Simulation summary

We ran LAK on r2SCAN geometries on an O atom (bonded to 2 In and 2 Zn; 2.93 Å from the defect) at an O vacancy holding one H (charge +1; as H on metal; the missing O was bonded to 2 In and 1 Ga; nearest metals In at 2.1 Å, In at 2.2 Å, Ga at 2.9 Å, Zn at 3.8 Å and Zn at 4.1 Å) in amorphous InGaZnO4 of low density (5.53 g/cm³) (remark: such values missed their lab check; a learned potential made the glass) and found that its nuclear quadrupole coupling constant C_Q of ¹⁷O is -2.75 MHz.
We ran r2SCAN+rVV10//rev-vdW-DF2 on the reaction SiCH3* + H* → CH4* + Si* on Si-terminated C49-TiSi2(021) (axes a < c < b) (remark: not checked against measurements) and found that its reaction energy E_rxn, non-interacting separate adsorbates is 0.70 eV.
When the gas-phase dissociation CoFCl2⁻ → CoFCl⁻ + Cl is calculated with ωB97M-V//ωB97X-D3(BJ) (remark: not checked against measurements), the 0 K dissociation energy is 3.94 eV.
When an O atom (neighbours Zn at 1.92 Å (which has 4 O), Zn at 2.08 Å (4 O), In at 2.14 Å (5 O), In at 2.15 Å (5 O); 3.33 Å from the defect) at an O vacancy (charge +2; the missing O was bonded to 3 In and 1 Zn; nearest metals Zn at 2.1 Å, In at 2.2 Å, In at 2.8 Å, In at 2.9 Å and Ga at 3.1 Å) in a-In–Ga–Zn–O with cation ratio In:Ga:Zn = 2:1:1 is calculated with LAK with a full core hole on r2SCAN geometries (remark: such values missed their lab check; a learned potential made the glass; includes a lasting rearrangement of the glass), the defect-induced shift of the same atom's O K-edge onset is 0.13 eV and the change in oxygen K-edge X-ray absorption centroid energy from that of the same atom without the defect is -0.05 eV.
When an In atom (bonded to 6 O; 3.04 Å from the defect) at interstitial H (charge -1; as H on metal; nearest metals Zn at 1.6 Å, In at 1.8 Å, In at 3.0 Å, Ga at 3.2 Å and In at 3.2 Å) in amorphous In-Ga-Zn oxide (In:Ga:Zn = 4:1:1) is calculated with HSE06 on r2SCAN geometries (remark: such values missed their lab check, which had only other elements; a learned potential made the glass; usually not the lowest form at this charge), the C_Q (e²qQ/h) of ¹¹⁵In is 112 MHz.
When the reaction H* + H* → H2(g) (recombinative desorption; both atoms leave one Ge atom) with both atoms from the first of two neighbouring top atoms that aren't dimerised (GeH-H and GeH-H) on Si(001) surface with a 2×1 surface unit cell and H termination (2.36 nm² cell) is calculated with ωB97M-V//r2SCAN+rVV10 (remark: not checked against measurements; includes a rearrangement after desorption), the E_des of the gaseous product is -0.15 eV.
When cobalt impurity atoms dissolved in cubic CTi (space group Fm-3m, no. 225) (rich limits set by the pure elements or spontaneous vacancies, ignoring other compounds) is calculated with optB86b-vdW on r2SCAN geometries (remark: the same calculation in r2SCAN missed its lab check; this route is in doubt), the Q (V_Ti mechanism, equilibrium, Ti-rich, from the most stable site) is 9.76 eV, the Q (V_C mechanism, equilibrium, Ti-rich, from the most stable site) is 2.14 eV, the Q (V_Ti mechanism, equilibrium, C-rich, from the most stable site) is 8.90 eV and the Q (V_C mechanism, equilibrium, C-rich, from the most stable site) is 4.72 eV.
We ran r2SCAN-D4/SMD//B3LYP-D4 on the aqueous cleavage of the Si-O bond of Si(CH3)3-OSiH3 (a cluster model of a low-k organosilicate) by HF with acetic acid (3 further explicit waters, etchant at 1 mol/L, its parts already together, direct path with no adduct) (remark: this method missed its lab check) and found that its ΔG‡ at 25 °C (maximum rise in G from the reactants or any prior minimum) is 92.0 kJ mol⁻¹ and its log10 of the reaction rate per bond in 1/s from the Eyring equation at 25 °C with the preassociated etchant complex at 1 M is -3.3.
We ran hybrid DFT (HSE06) on Rh2B (space group Pnma) (r2SCAN structure, axes b < a < c) and found that its specific Sharvin conductance, (111) plane is 0.602 ×10¹⁵ S/m².
We ran HISS on oxygen-vacancy–nitrogen complex near the interface of an amorphous Al2O3 film on amorphous InGaZnO4 (0.2 Å into the amorphous InGaZnO4 from interface 1) (remark: one site in one model; a lower structure may be missing; includes a wider rearrangement of the stack; not checked against measurements) and found that its energy gain on capture of a free N atom (positive if bound) without change of the charge state +2 is 2.86 eV, its binding energy with respect to atomic N (positive = exothermic binding) at E_F = E_V of amorphous InGaZnO4 is 7.29 eV and its N binding energy with E_F at midgap of a-InGaZnO4 (free-atom reference, positive = bound) is 3.73 eV.
We ran DFT (r2SCAN) on interstitial F next to interstitial O in diamond-cubic Ge (space group Fd-3m) (at the measured lattice, charge -1) and found that its average Bader charge of 2 Ge atoms 3.7 Å from the defect center is 0.10 e, its average Bader charge of 2 Ge atoms 3.8 Å from the defect center is 0.04 e, its Ge Bader charge (one atom, 4.5 Å from the defect center) is 0.02 e, its Ge Bader charge (one atom, 4.6 Å from the defect center) is 0.02 e and its Ge Bader charge (one atom, 5.3 Å from the defect center) is -0.02 e.
We ran transition-state theory on r2SCAN+rVV10 on the reaction Mo(CO)6 → Mo(CO)5* + CO at a full inhibitor layer of (dimethylamino)trimethylsilane (bound by SiMe3(NMe2) + H* → SiC3H9* + C2H7N; 2.7 per nm²), less one molecule per cell, on a-Al2O3 with a surface OH coverage of 7.2 per nm² (1.11 nm² cell, gas at 10 Pa) (remark: not checked against measurements; one patch of a glass that a learned potential made; the slab has a lower form; with estimated vibrations) and found that its log10(r_net / s⁻¹) per site at 150 °C, competing reactions neglected is -9.1, its log10(r_net / s⁻¹) per site at 250 °C, competing reactions neglected is -7.6 and its log10(r_net / s⁻¹) per site at 350 °C, competing reactions neglected is -6.5.
When tetrakis(dimethylamido)hafnium adsorbed on a full inhibitor layer of tris(dimethylamino)(methyl)silane (bound by SiMe(NMe2)3 + H* → SiC5H15N2* + C2H7N; 1.4 per nm²) on a-SiO2 with a surface OH coverage of 4.1 per nm² (1.45 nm² cell) is calculated with ωB97M-V//r2SCAN+rVV10 (remark: not checked against measurements; one patch of a glass that a learned potential made; the slab has a lower form), the molecular adsorption energy, E(surface + molecule) − E(surface) − E(molecule) is -1.05 eV.
When the dissociation of an isolated IrO2Cl2 molecule into IrOCl2 and O⁻ upon capture of a free electron is calculated with PBE0-D3(BJ)//ωB97X-D3(BJ) (remark: not checked against measurements), the minimum energy thermochemically required for the reaction at 0 K is 1.73 eV.
We ran r2SCAN+rVV10 on the reaction ZrCl4* → Zr vacancy + ZrCl4(g) at a top Zr atom (originally bonded to 6 F) on ZrF4 in the amorphous phase (1.39 nm² cell) (remark: not checked against measurements; a state may be metastable; one site of one small amorphous model) and found that its desorption energy (E_des) of the etch product is 1.47 eV.
We ran r2SCAN+rVV10 on one HF molecule in phosphosilicate glass (P/Si molar ratio 0.125, simulated as Si32P4O74) (at one cell's bottleneck, in a ring of 6 Si, 2 P and 8 O atoms, centred 2.18 Å from the nearest atom of the undisturbed glass, closest contact H to O 1.66 Å, at the transition state) (remark: the glass is a bond-switching model) and found that its net molecular charge (Bader) is -0.04 e, its molecular bond length d is 0.951 Å, its largest shift in position of a host atom is 0.52 Å and its glass-network distortion energy ΔE_dist is 0.25 eV.